Simulation summary

rhombohedral GaAlO3 [R32], promethium dopant on a gallium site by r²SCAN with HSE06 band edges (remark: further charges may be stable) -> free-to-bound emission linewidth at 300 K (electron capture in charge state +1) 0.83 eV
SnS2 [R-3m], S vacancy, site 6c at 0 0 0.14 by r²SCAN+rVV10 with HSE06 band edges (remark: further charges may be stable) -> spectral width of the emission at T = 300 K (h⁺ capture, initial q = +1) 0.42 eV
cubic Mg6ZrO8 [Fm-3m], zirconium-on-magnesium antisite by r²SCAN with HSE06 band edges (remark: The perfect crystal gains by a distortion that a defect or a carrier set off in another calculation, so it is probably unstable at 0 K, and these numbers are for the undistorted form) -> spectral width of the emission at T = 300 K (h⁺ capture, initial q = +1) 0.78 eV
monoclinic InAl3N4 [Cm], aluminum vacancy, 2a position with (x, y, z) = (0.75, 0, 0.09) by r²SCAN with HSE06 band edges (remark: further charges may be stable) -> free-to-bound emission linewidth at 300 K (electron capture in charge state 0) 0.46 eV
cubic Y2O3 [Ia-3], In on Y's site, site 8a at 0 0 0 by r²SCAN with HSE06 band edges -> spectral width of the emission at T = 300 K (h⁺ capture, initial q = -2) 0.69 eV
monoclinic YSnF7 [P2_1/c], tin interstitial by r²SCAN with HSE06 band edges (remark: further charges may be stable) -> spectral width of the emission at T = 300 K (h⁺ capture, initial q = 0) 0.77 eV
magnesite (MgCO3) [R-3c], scandium dopant on a magnesium site by r²SCAN with HSE06 band edges -> spectral width of the emission at T = 300 K (h⁺ capture, initial q = 0) 0.71 eV
orthorhombic SrAl2S4 [Fddd], strontium interstitial by r²SCAN with HSE06 band edges (remark: further charges may be stable) -> spectral width of the emission at T = 300 K (h⁺ capture, initial q = +1) 0.33 eV